[r²SCAN+rVV10//rev-vdW-DF2] the reaction Mo(PhEt)* + O* → Mo* + cyclo[C(CH2CH3)(O)CHCHCHCHCH]* on Mo(110), PhEt: ethylbenzene (remark: this method puts whole depositions too far uphill): reaction energy (each species adsorbed separately) = 1.91 eV
[r²SCAN+rVV10//rev-vdW-DF2] the reaction OH* → H* + O* on Ru(10-15) precovered with 8.9 O per nm², 1.35 nm² cell (remark: not checked against measurements; the layer rearranges into a higher form than its reference, and a lower one may exist; the search may have missed a lower arrangement of the layer): reaction energy (each species adsorbed separately) = 0.68 eV
[optB88-vdW//rev-vdW-DF2] reaction Ir(CH2CHCHCH2)(Cp)* + O* → Ir(cyclo[CCHCHCHCH])(CH2CHCHCH2)* + OH* on Ir(211) (remark: this method puts whole depositions too far uphill): reaction energy (each species adsorbed separately) = -1.53 eV
[optB88-vdW//rev-vdW-DF2] dissociation of adsorbed CH2OH into adsorbed HCHO and adsorbed H on the Ru/Si-terminated (110) surface of CsCl-type RuSi (remark: not checked against measurements): reaction energy (each species adsorbed separately) = -0.29 eV
[RPBE//rev-vdW-DF2] step in which adsorbed Rh(CH3)F5 and adsorbed H react to give adsorbed RhF5 and adsorbed CH4 on Rh(111) (remark: this method puts whole depositions too far uphill): reaction energy (each species adsorbed separately) = -0.32 eV
[rev-vdW-DF2] CH3CH(CH3)NC(CH3)(O)NCH(CH3)CH3(a) → CH3CH(CH3)NC(CH3)(O)NC(CH3)CH3(a) + H(a) on the Co(0001) facet (remark: not checked against measurements): reaction energy (each species adsorbed separately) = -0.26 eV
[rev-vdW-DF2//r²SCAN+rVV10] amorphous SiO2 surface with an OH density of 4.1 nm⁻², reaction [CH3O3S]* + Ru(EtCp)2 → EtCp* + [CH3O3S]Ru(EtCp) (Ru(EtCp)2 = bis(ethylcyclopentadienyl)ruthenium) at a full inhibitor layer of methanesulfonic acid (bound by MeSO3H + OH* → CH3SO3* + H2O; 3.4 per nm²), less one molecule per cell,, 1.45 nm² supercell (remark: not checked against measurements; one patch of a glass that a learned potential made; the slab has a lower form): reaction energy (from the separated reactants to the adsorbed products) = 2.18 eV, reaction energy (from the separated reactants to the separated products) = 2.69 eV
[optB88-vdW//r²SCAN+rVV10] clean TiN(100) surface, reaction Mo(PhEt)2 → Mo(PhEt)* + PhEt* (Mo(PhEt)2 = bis(ethylbenzene)molybdenum) at a full inhibitor layer of bis(dimethylamino)dimethylsilane (bound by SiMe2(NMe2)2 → SiC4H12N* + C2H6N*; 1.1 per nm²), less one molecule per cell,, 1.78 nm² supercell (remark: not checked against measurements; a structure isn't fully relaxed): reaction energy (from the separated reactants to the adsorbed products) = -2.39 eV
[HSE06-D3(BJ)//r²SCAN+rVV10 with a ωB97M-V cluster correction] otherwise H-terminated Si(001)-(2×1), reaction Si2H5* + H* → SiH2* + SiH4(g) (elimination from an adsorbed fragment; the group's SiH3 leaves with the other site's H) at neighbouring atoms of two dimers in one row (Si-Si2H5 and Si-H), 2.36 nm² surface cell (remark: not checked against measurements): reaction energy (to the separated products) = 1.30 eV, reaction energy (to the adsorbed products, before desorption) = 0.99 eV, desorption energy of the gaseous product = 0.31 eV
[HSE06-D3(BJ)//r²SCAN+rVV10] otherwise clean Si(001)-2×1, with its top layer of Ge, reaction Cl* + H* → HCl(g) (recombinative desorption) at the two atoms of one dimer (Ge-Cl and Ge-H), 2.36 nm² cell (remark: not checked against measurements): reaction energy (to the separated products) = 1.93 eV, reaction energy (to the adsorbed products, before desorption) = 1.58 eV, desorption energy of the gaseous product = 0.35 eV
[optB88-vdW//rev-vdW-DF2] AlH(CH3)2* + ScCl3* -> AlH(CH3)2Cl* + ScCl2* on Al/Sc-terminated Al3Sc (111) (remark: this method puts whole depositions too far uphill): reaction energy (each species adsorbed separately) = 0.70 eV
[rev-vdW-DF2] the reaction SiBrCl* → SiBr* + Cl* on Si-terminated TaSi2(10-12) (remark: not checked against measurements): reaction energy (each species adsorbed separately) = -0.77 eV
[RPBE//rev-vdW-DF2] Br loss from SiBr4* to give SiBr3* and Br* on the Si-terminated (210) facet of TiSi (axis convention b < c < a) (remark: not checked against measurements): reaction energy (each species adsorbed separately) = -1.55 eV
[rev-vdW-DF2] the reaction CHNH* → CNH* + H* on Si/Ti-terminated Ti5Si3(0001) (remark: not checked against measurements; the program warned about an electronic state): reaction energy (each species adsorbed separately) = -0.60 eV
[RPBE//rev-vdW-DF2] the reaction H2* + Cl* → HCl* + H* on Si-terminated C49-TiSi2(021) (axes a < c < b) (remark: not checked against measurements): reaction energy (each species adsorbed separately) = 0.74 eV
[rev-vdW-DF2//r²SCAN+rVV10] amorphous Al2O3 surface with an OH density of 7.2 nm⁻², reaction [C6H6N]* + MoO2Br2 → Br* + [C6H6N]MoO2Br at a full inhibitor layer of aniline (bound by aniline + OH* → C6H6N* + H2O; 4.5 per nm²), 1.11 nm² supercell (remark: not checked against measurements; one patch of a glass that a learned potential made; the slab has a lower form): reaction energy (from the separated reactants to the separated products) = 0.37 eV
[rev-vdW-DF2//r²SCAN+rVV10] amorphous HfO2 surface with an OH density of 6.7 nm⁻², reaction Ti(NMe2)4 → Ti(NMe2)3* + NMe2* (Ti(NMe2)4 = tetrakis(dimethylamido)titanium), 1.19 nm² supercell (remark: not checked against measurements; one patch of a glass that a learned potential made): reaction energy (from the separated reactants to the adsorbed products) = -0.29 eV
[r²SCAN+rVV10//rev-vdW-DF2] SiFI3(ads) → SiFI2(ads) + I(ads) on NiSi(111) with mixed Ni/Si termination (remark: not checked against measurements): reaction energy (each species adsorbed separately) = -1.94 eV
[rev-vdW-DF2//r²SCAN+rVV10] bare Cu(111), reaction [C6H6N]* + Hf(OtBu)4 → OtBu* + [C6H6N]Hf(OtBu)3 (Hf(OtBu)4 = tetrakis(tert-butoxo)hafnium) at a full inhibitor layer of aniline (bound by aniline → C6H6N* + ½ H2; 5.4 per nm²), less one molecule per cell,, 1.48 nm² cell (remark: not checked against measurements; a surface atom is drawn up, over an unknown barrier): reaction energy (from the separated reactants to the adsorbed products) = 1.56 eV, reaction energy (from the separated reactants to the separated products) = 1.41 eV
[optB88-vdW//rev-vdW-DF2] reaction SiCl3CH3* → SiCl2CH3* + Cl* on Si-terminated ZrSi2(021) (axes c < a < b) (remark: not checked against measurements): reaction energy (each species adsorbed separately) = -1.46 eV
[r²SCAN+rVV10] bare W(110), reaction Hf(NMe2)4 → Hf(NMe2)3* + NMe2* (Hf(NMe2)4 = tetrakis(dimethylamido)hafnium) at a full inhibitor layer of diethyl sulfide (bound by Et2S → C2H5S* + C2H5*; 2.7 per nm²), less one molecule per cell,, 1.48 nm² cell (remark: not checked against measurements; the inhibitors move aside, over an unknown barrier): reaction energy (from the separated reactants to the adsorbed products) = -0.61 eV